First-principles data

We ran GGA-PBEsol on HfSiC2 (space group Pmn21) and found that its average DOS within approximately ±0.2 eV of the Fermi level is 0.170 states/eV per atom.
We ran HSE06+D3(BJ) on TiSnSe4 (space group C2/m) and found that its average DOS within approximately ±0.2 eV of the Fermi level is 0.132 states/eV per atom.
When 2H-TaSe2 (space group P63/mmc, #194) is calculated with r2SCAN+D3(BJ)-ATM, the average DOS within approximately ±0.2 eV of the Fermi level is 0.783 states/eV per atom.
We ran optB88-vdW on Au4AgCa2Sb3 (space group P-4m2, #115) and found that its average DOS within approximately ±0.2 eV of the Fermi level is 0.319 states/eV per atom.
When AuZr2Mg (space group P4mm, #99) is calculated with rSCAN, the average DOS within approximately ±0.2 eV of the Fermi level is 0.467 states/eV per atom and the Fermi-surface average of v_F is 4.547 10⁵ m/s.
When Ir2ZrSc (space group Fm-3m, #225) is calculated with GGA-PBEsol, the average DOS within approximately ±0.2 eV of the Fermi level is 0.777 states/eV per atom and the Fermi-surface average of v_F is 4.847 10⁵ m/s.
We ran r2SCAN+rVV10 on MoTiS2Te2 (space group P3m1, #156) (+3% shear deformation between [11-20] and [0001]) and found that its average DOS within approximately ±0.2 eV of the Fermi level is 0.250 states/eV per atom.
When Sc2LaNSe2 (space group P-3m1, #164) is calculated with HSE, the average DOS within approximately ±0.2 eV of the Fermi level is 0.308 states/eV per atom, the modulus of rigidity (Hill average) is 56.28 GPa, the Hill-averaged Young's modulus is 143.0 GPa, the second-order elastic constant C11 is 157.1 GPa, the second-order elastic constant C12 is 75.72 GPa and the second-order elastic constant C13 is 70.11 GPa.
When ReMoS3Te (space group P3m1) (at 6 GPa) is calculated with vdW-DF3-opt1, the average DOS within approximately ±0.2 eV of the Fermi level is 0.334 states/eV per atom.
When Ag4SrBaGe2Si2 (space group Amm2, #38) (biaxially strained by +4.5% in the (001) plane, cell otherwise fixed) is calculated with r²SCAN, the average DOS within approximately ±0.2 eV of the Fermi level is 0.353 states/eV per atom, the E(ε) − E(0) is 36.66 meV/atom and the average in-plane normal stress (+ tensile, − compressive) is 5.377 GPa.
We ran r2SCAN+SOC on WNb3CN2 (space group Imm2, #44) and found that its average DOS within approximately ±0.2 eV of the Fermi level is 0.342 states/eV per atom.
When HfTa3CN3 (space group P3m1) is calculated with HSE, the average DOS within approximately ±0.2 eV of the Fermi level is 0.320 states/eV per atom.
When MoReSSe3 (space group P3m1, #156) is calculated with rVV10, the average DOS within approximately ±0.2 eV of the Fermi level is 0.586 states/eV per atom, the modulus of rigidity (Hill average) is 27.84 GPa, the Hill-averaged Young's modulus is 69.82 GPa, the second-order elastic constant C11 is 120.8 GPa, the second-order elastic constant C12 is 16.14 GPa and the second-order elastic constant C13 is 27.52 GPa.
We ran rVV10 on AgSb (space group I41/amd) and found that its average DOS within approximately ±0.2 eV of the Fermi level is 0.448 states/eV per atom.
When Pd2HfSi (space group P63/mmc, #194) (in the HfPd2Al lattice) is calculated with r²SCAN, the average DOS within approximately ±0.2 eV of the Fermi level is 0.612 states/eV per atom.
When HfTiSe2Te2 (space group P3m1) is calculated with r2SCAN+rVV10, the average DOS within approximately ±0.2 eV of the Fermi level is 0.271 states/eV per atom.